DFT results

| crystal | system | functional | remark | result |
|---|---|---|---|---|
| α-cristobalite SiO2(101) with 4.9 single Si-OH groups per nm² | reaction O-Sn(NMe2)3* + NH3 → O-Sn(NH2)(NMe2)2* + HNMe2 (co-reactant's ligand exchange; following O-H* + Sn(NMe2)4 → O-Sn(NMe2)3* + HNMe2; the grafted Sn is bonded to one O of the surface), 1.63 nm² cell | transition-state theory on r2SCAN+rVV10 | this method missed its lab check on barriers; the products lie above the transition state | common logarithm of the barrier-crossing frequency per free site, in s⁻¹, from the gas at 1 Torr and 300 °C 4.4; common logarithm of the barrier-crossing frequency per free site, in s⁻¹, from the gas at 1 Torr and 400 °C 3.9; log10 k (s⁻¹) for barrier crossing from the adsorbed state, 100 °C 7.7; log10 k (s⁻¹) for barrier crossing from the adsorbed state, 200 °C 8.5; log10 k (s⁻¹) for barrier crossing from the adsorbed state, 300 °C 9.0; log10 k (s⁻¹) for barrier crossing from the adsorbed state, 400 °C 9.4 |
| otherwise H-covered Si(001)-2×1 with rebonded SB steps | reaction SiH2Cl2(g) → SiH2Cl* + Cl* (dissociative adsorption) at the two atoms of the upper terrace's last dimer (bare Si and bare Si), 4.73 nm² cell | transition-state theory on r2SCAN+rVV10 | this method missed its lab check on barriers | common logarithm of the barrier-crossing frequency per free site, in s⁻¹, from the gas at 1 Torr and 400 °C 2.1; common logarithm of the barrier-crossing frequency per free site, in s⁻¹, from the gas at 1 Torr and 600 °C 2.0; common logarithm of the barrier-crossing frequency per free site, in s⁻¹, from the gas at 1 Torr and 800 °C 1.9; common logarithm of the barrier-crossing frequency per free site, in s⁻¹, from the gas at 1 Torr and 1000 °C 1.9; log10 k (s⁻¹) for barrier crossing from the adsorbed state, 400 °C 10.9; log10 k (s⁻¹) for barrier crossing from the adsorbed state, 600 °C 11.1 |